Simulation summary

MoSi$_{2}$(10$\bar{1}$1) surface reaction CH$_{3}$CH$_{2}$C* → CH$_{3}$CHC* + H* (hexagonal crystal structure, Si-terminated slab) by harmonic transition-state theory on r2SCAN+rVV10//rev-vdW-DF2 (remark: the same calculation in rev-vdW-DF2 missed its lab check on barriers) => log10(k$_{1}$/s⁻¹), forward step, T = 200 °C 9.8, log10(k$_{1}$/s⁻¹), forward step, T = 300 °C 10.3, log10(k$_{1}$/s⁻¹), forward step, T = 400 °C 10.6, log10 k$_{b}$ (s⁻¹ per site, unit coverages) at 300 °C 8.2
wet chemical oxidation of the Ga-N bond in GaN (cluster model GaCl$_{2}$(H$_{2}$O)-NH$_{2}$) by aqueous H$_{2}$O$_{2}$, stepwise oxidative pathway, 1 M etchant, 3 added explicit waters by r2SCAN-D4/SMD//B3LYP-D4 (remark: this method missed its lab check; includes the metal's uptake of water; the metal may hold too few waters) => Gibbs free energy of the reactant complex relative to the separated reactants at 25 °C 12.5 kJ/mol, G(TS1) − ΣG(isolated reactants) at 25 °C (Ga–O bond formation and 3 H transfers) 42.7 kJ/mol, Gibbs free energy of the intermediate (bond intact, new non-water ligand on the metal) relative to the separated reactants at 25 °C 19.0 kJ/mol, Gibbs energy of the second transition state relative to the separated reactants (Ga-O forms, N-O forms, Ga-N breaks and O-O breaks, 25 °C) 117.4 kJ/mol, Gibbs energy ΔG of the post-reactive complex relative to the reactants at infinite separation (25 °C) -81.4 kJ/mol
gas-phase dissociation ZrCpH3⁺ (rearranged) → ZrCpH2 + H⁺ by ωB97M-V//ωB97X-D3(BJ) (remark: not checked against measurements) => reaction energy for dissociation at 0 K 9.29 eV
bare Cu(111) as against amorphous SiO$_{2}$ with 4.1 × 10¹⁴ OH/cm², initial uptake of isopropoxodimethylaluminium after the inhibitor acetylacetone (enol) (100 Pa; a layer with a one-molecule gap in each cell wherever it stays), partial pressure of the precursor: 10 Pa by transition-state theory on r2SCAN+rVV10 (no better than guessing on published processes) (remark: this method missed its lab check on sticking probabilities; first steps on ideal surfaces, not a film's selectivity; one patch of a glass that a learned potential made; the reference surface relaxed to a lower form; the slab has a lower form; this approach missed its lab check on selectivity; uptake on Cu(111) is rough; uptake on SiO2 may be too high) => decadic logarithm of the uptake rate ratio r(Cu(111))/r(SiO$_{2}$) at 150 °C 0.0
Si, Mn interstitial defect, charge 0, spin 3/2, about C3v symmetry, nucleus: Si with 4 Si at 2.34 to 2.40 Å and 1 Mn at 2.78 Å, 2.78 Å from the atom with the most spin, mean of 3 alike by DD-PBE0 on HSE06 geometries => net unpaired spin inside the atomic Voronoi polyhedron -0.028 electrons
single Cu-for-Si substitution 3.3 Å under the mixed Ni–Si termination of NiSi(010), unit cell with b < a < c by RPBE on rescaled rev-vdW-DF2 geometries (remark: the same calculation in rev-vdW-DF2 missed its lab check on pure metals) => substitution energy E$_{sub}$ (Cu on the Si site, elemental solid reference states) 1.08 eV, E$_{seg}$ (vs. equivalent site 5.0 Å deep, negative when this site is preferred) -0.10 eV
removal of a neutral SH fragment from SiCl$_{3}$(SH)⁺ in vacuum to leave SiCl$_{3}$⁺ by ωB97M-V//ωB97X-D3(BJ) (remark: not checked against measurements) => reaction energy for dissociation at 0 K 1.61 eV
gaseous ZnBr2⁺, doublet, cation of: zinc dibromide by ωB97X-D3(BJ) => harmonic vibrational frequency of mode 1 of 4 (ascending order) 52 cm⁻¹, harmonic vibrational frequency of mode 2 of 4 (ascending order) 57 cm⁻¹, harmonic vibrational frequency of mode 3 of 4 (ascending order) 166 cm⁻¹, harmonic vibrational frequency of mode 4 of 4 (ascending order) 389 cm⁻¹